DFT results

With HSE06 with spin–orbit coupling, we obtain for free carriers (electrons) in Ga2Te5 in Cc a Seebeck coefficient at 900 K (doping 1e+18 per cm³) of -610 μV/K, a Seebeck coefficient at 900 K (doping 1e+19 per cm³) of -448 μV/K, a Seebeck coefficient at 900 K (doping 1e+20 per cm³) of -250 μV/K and a Seebeck coefficient at 900 K (doping 1e+21 per cm³) of -69 μV/K.
Calculations on p-type carriers in 2H-CuInO2 in P63/mmc with r2SCAN with spin–orbit coupling (remark: The undoped crystal's own electrons and holes change the coefficient by 10 μV/K or more up to 10¹⁹ per cm³ at 600 K and up to 10²⁰ at 900 K, and the second set's often at heavier doping and lower temperature too. Those values, of which some even have their sign reversed, hang on the gap, and on giving electrons and holes the same relaxation time. r2SCAN usually makes a gap too narrow. HSE06 gives these bands a gap of 1.68 eV) yield a Seebeck coefficient at 900 K (doping 1e+18 per cm³) of -201 μV/K, a Seebeck coefficient at 900 K (doping 1e+19 per cm³) of 75 μV/K, a Seebeck coefficient at 900 K (doping 1e+20 per cm³) of 460 μV/K and a Seebeck coefficient at 900 K (doping 1e+21 per cm³) of 278 μV/K.
With HSE06 with spin–orbit coupling, we obtain for p-type carriers in Sr3AlAs3 in Cmce a Seebeck coefficient at 900 K (doping 1e+18 per cm³) of 696 μV/K, a Seebeck coefficient at 900 K (doping 1e+19 per cm³) of 499 μV/K, a Seebeck coefficient at 900 K (doping 1e+20 per cm³) of 304 μV/K and a Seebeck coefficient at 900 K (doping 1e+21 per cm³) of 131 μV/K.
Calculations on free carriers (electrons) in RbAu(SeO4)2 in C2/m with HSE06 with spin–orbit coupling yield a Seebeck coefficient at 900 K (doping 1e+18 per cm³) of -769 μV/K, a Seebeck coefficient at 900 K (doping 1e+19 per cm³) of -570 μV/K, a Seebeck coefficient at 900 K (doping 1e+20 per cm³) of -371 μV/K and a Seebeck coefficient at 900 K (doping 1e+21 per cm³) of -166 μV/K.